Calculated properties

## Mg2LaTaO6 (C2/m)
PBEsol results
avg. NN distance at the Mg site (5 neighbors): 2.028 Å